DFT results

Calculations on Nb₄WGe₃ in I4/mcm, no. 140 with r2SCAN yield a CIELAB lightness L* of 79, a CIELAB a* of 1, a CIELAB yellow-blue coordinate b* of 3 and a chroma (C*ab) of 3.
With r²SCAN+U, we obtain for RbVBP2O8(OH) in P21/c an abs(CQ) for V of 9.85 MHz, a V NQR frequency ν_NQR (highest line) of 2.10 MHz, an EFG Vzz (H) of 4.31 ×10²¹ V/m², an asymmetry parameter η of the H EFG tensor of 0.07, an abs(CQ) for H of 0.298 MHz and a H NQR frequency ν_NQR (highest line) of 0.228 MHz.
Calculations on Cs₂LaNdSe₄ in P2/m, no. 10 with r²SCAN+rVV10 yield a formation energy from the elements of -2.06 eV/atom.
Calculations on MgInSn2 in P4/mmm with r2SCAN yield a plasma energy ħω_p of 8.36 eV, an rms electron group velocity at EF of 12.9 ×10⁵ m/s, a ρλ of 9.63 ×10⁻¹⁶ Ω m², a lowest plasma frequency ωp of 7.57 eV, a largest principal plasma frequency of 8.73 eV and a ρ × λ (best axis) of 9.06 ×10⁻¹⁶ Ω m².
With r²SCAN+rVV10 shifted to the HSE06 gap, we obtain for C₁₂H₁₃ClN₂O in Pmn2₁, no. 31 a refractive index along the a axis at 589 nm of 1.69, a refractive index nb at 589 nm of 1.87 and a refractive index along the c axis at 589 nm of 1.73.
With r2SCAN, we obtain for Ta₃Ag in Cmmm, no. 65 a Fermi-level DOS projected onto Ta 5d orbitals (per eV per Ta atom) of 0.80 and a Fermi-level DOS projected onto Ag 4d orbitals (per eV per Ag atom) of 0.062.
With r2SCAN, we obtain for MnTeO₄ in Cmmm, no. 65 a slowest magnon speed of 5.5 km s⁻¹.
Calculations on Hf₂GaGe₃ in Amm2, no. 38 with r2SCAN yield a worst-axis ρ0λ of 31.0 ×10⁻¹⁶ Ω m².
With r2SCAN, we obtain for YbAg₂ in I4/mmm, no. 139 a worst-axis ρ0λ of 16.2 ×10⁻¹⁶ Ω m².
Calculations on La₂B₃Br in P6̄m2, no. 187 with r2SCAN (remark: metallic, and in good metals electrons carry most of the heat) yield a ratio of bulk to shear moduli (K/G) of 1.49, a longitudinal wave speed cL of 4.96 km s⁻¹, a S-wave velocity VS of 2.95 km s⁻¹, an average sound velocity of 3.27 km s⁻¹, a Debye temperature θD of 364 K and a minimal lattice thermal conductivity (k_min) of 0.85 W/m·K.
With r2SCAN, we obtain for Ba₂PdZn₆ in P3̄m1, no. 164 a CIELAB lightness L* of 84, a CIELAB a* of 1, a CIELAB yellow-blue coordinate b* of 5 and a chroma (C*ab) of 5.
Calculations on Sb₂As in C2/m, no. 12 with r²SCAN+rVV10 yield a density of states at the Fermi energy including spin-orbit interaction of 0.41 per eV per atom.
Calculations on Mg₂ZnInGa in P2₁/m, no. 11 with r2SCAN (remark: metallic, and in good metals electrons carry most of the heat) yield a ratio of bulk to shear moduli (K/G) of 2.51, a longitudinal wave speed cL of 4.06 km s⁻¹, a S-wave velocity VS of 2.07 km s⁻¹, an average sound velocity of 2.32 km s⁻¹, a Debye temperature θD of 252 K and a minimal lattice thermal conductivity (k_min) of 0.61 W/m·K.
With r²SCAN shifted to the HSE06 gap, we obtain for Ba₉Ge₄O in I4/m, no. 87 a refractive index for 589 nm light polarised normal to the c axis of 2.76 and a refractive index along the c axis at 589 nm of 3.20.
With r²SCAN shifted to the HSE06 gap, we obtain for PbAl4O7 in Pmn21 a threshold energy for direct absorption of 1 per micrometer of 5.69 eV, a computed blueshift of the absorption onset from the bandgap of 0.62 eV, a threshold energy for direct absorption of 10 per micrometer of 5.98 eV, a direct-transition absorption coefficient α(589 nm) of 0.00 per μm and a maximum theoretical PV efficiency for a 0.5-micrometer-thick absorber (direct absorption only) of 0.0 %.
With r2SCAN, we obtain for Sr₂PdCmO₆ in P2₁/c, no. 14 a formation energy per atom including spin-orbit coupling of -2.363 eV/atom and a density of states at the Fermi energy including spin-orbit interaction of 0.41 per eV per atom.
Calculations on Ta₂CrAl₃ in R3̄m, no. 166 with r2SCAN yield an ε1 at 633 nm of 5.9 and an Im(ε) at 633 nm of 26.
Calculations on Na₃Ce₃SnS₈ in R3̄m, no. 166 with r²SCAN+rVV10 yield a g(EF) of 0.65 per eV per atom.
Calculations on mawsonite Cu₆Fe₂SnS₈ with r2SCAN yield a density of states effective mass for electrons of 2.0 m₀, an electron effective density of states (Nc) at room temperature of 7.3e+19 cm^-3, an energy separation to the next conduction band of the same spin of 0.20 eV, an E_CBM(opposite spin) − E_CBM of 0.27 eV, an effective mass of holes of 0.90 m₀ and an effective hole mass for density of states calculations of 1.2 m₀.
With HSE06, we obtain for La₄PtSeS₂ in P2/m, no. 10 a computed Eg of 0.00 eV.
Calculations on Sc3Au9Zn2 in Immm with r2SCAN yield a Fermi-level DOS projected onto Sc 3d orbitals (per eV per Sc atom) of 0.95, a Fermi-level DOS projected onto Au 5d orbitals (per eV per Au atom) of 0.074 and a Fermi-level DOS projected onto Zn 3d orbitals (per eV per Zn atom) of 0.007.
Calculations on YAuGa in Imm2, no. 44 with r2SCAN yield a density of states at the Fermi energy including spin-orbit interaction of 0.30 per eV per atom.
Calculations on CsSrGaS₃ in Cmcm, no. 63 with r²SCAN+rVV10 yield a splitting of the top two valence bands of 0.00 eV.
Calculations on CoGa3 in Pnma with r2SCAN yield an average Bader volume of Co of 13.3 Å3 and an average Bader volume of Ga of 14.7 Å3.